Calculations on AuCu in #51 with r²SCAN+SOC yield a density of states within about 0.4 eV of the Fermi level of 0.278 states/eV per atom.
Calculations on Y2NiGe2 in C2/m with HSE06 (remark: doubtful: it includes the strain energy of another functional's geometry) yield a formation energy of -0.92 eV per atom.
Calculations on Y5Ir4Ni(101) in #123 (9.8 Å thick film) with HSE06 yield a calculated band gap of 0.00 eV.
Calculations on TiTa5(100) in #11 (10.7 Å thick film) with N12 yield a density of states within about 0.2 eV of the Fermi level of 1.543 states/eV per atom.
Calculations on a neutral Ir vacancy in LaIrAl in Pnma (24-atom cell, from the pure elements) with vdW-DF-cx (remark: doubtful: it includes the strain energy of another functional's geometry) yield a formation energy of 2.24 eV.
With HSE06, we obtain for BaPdInSn2(100) in #107 (9.7 Å thick film) a work function of 3.56 eV.
Calculations on BaSr2Au3In9 in #42 with HSE06 (remark: doubtful: it includes the strain energy of another functional's geometry) yield an energy of mixing from BaAuIn3 and SrAuIn3 in the I4mm structure of 2.584 meV/atom.
Calculations on a neutral Se-on-Hg antisite (next to 2 Se) in Cs2Hg3Se4 in #12 (pure-element reservoirs, 36-atom supercell) with LDA (remark: doubtful: it includes the strain energy of another functional's geometry) yield a formation energy of 1.12 eV.
With r2SCAN, we obtain for V2MoCr in Fm-3m a lattice constant a of 5.963 Å, a density of 7.826 g/cm³, a mean distance to the nearest neighbour of 2.582 Å and a shortest distance between two atoms of 2.582 Å.
Calculations on Mg3TaPd4(110) in #123 (10.3 Å thick film) with MACE-MPA-0 (machine-learned potential) yield a surface energy of 1.33 J/m².
With LDA, we obtain for Nb4Mn4Ni4AlGa3 in #215 a volume of 12.6 Å³ per atom.
With OFR2, we obtain for a neutral missing Y atom in InYAl2N4 in #156 (+3% biaxial epitaxial strain on (0001) (ordered-phase indexing), 32-atom simulation cell, elemental phases as reference) (remark: doubtful: it includes the strain energy of another functional's geometry) a formation energy of 9.07 eV.
With SevenNet-l3i5 (machine-learned potential), we obtain for a neutral Ag-on-Ca antisite in CaAg2 in Imma (24-atom cell, Ag-rich) a formation energy of 0.69 eV.
Calculations on MgLaAgIn(110) in #216 (7.7 Å thick film) with HSE06 (remark: doubtful: it includes the strain energy of another functional's geometry) yield a surface energy of 0.82 J/m².
With AM05, we obtain for Cd2GeAs4 in Pnma (remark: doubtful: it includes the strain energy of another functional's geometry) a formation energy of -0.05 eV per atom.
With GAM, we obtain for GaAl2C in #194 (remark: doubtful: it includes the strain energy of another functional's geometry) a formation energy of 0.41 eV per atom.
With LDA, we obtain for CaPtH4(100) in #71 (5.8 Å thick film) an electron affinity of 3.96 eV.
With evGW0@r²SCAN, we obtain for polar orthorhombic HfO2 in #29 a calculated widest gap near the Fermi level of 6.399 eV and a calculated gap between filled and empty levels of 6.399 eV. Experiment gives HfO2 (phase not stated) a band gap of 5.65 eV (300 K).
With HSE06, we obtain for Pb replacing In in La2InGe2 in #127 (substituted fraction x = 1/6) (remark: doubtful: it includes the strain energy of another functional's geometry) a substitution energy of 0.05 eV.
With PBEsol, we obtain for Y3Ru2In in #123 a formation energy of -0.39 eV per atom.
Calculations on S replacing O in Fe3AuO in #63 (substituted fraction x = 1/6) with r²SCAN+rVV10 (remark: doubtful: it includes the strain energy of another functional's geometry) yield a substitution energy of 2.51 eV.
With r2SCAN, we obtain for Mg3Si2 in #127 a volume of 19.0 Å³ per atom.
With r²SCAN+SOC, we obtain for neutral interstitial Y in La6YS8 in #139 (30 atoms per supercell) a density of states within about 0.4 eV of the Fermi level of 0.492 states/eV per atom.
With r2SCAN, we obtain for a neutral Sr vacancy in Sr2AgBi in Fm-3m (32-atom cell) a mean outward shift of the defect site's first shell of neighbours of 0.099 Å and a largest shift of a host atom of 0.198 Å.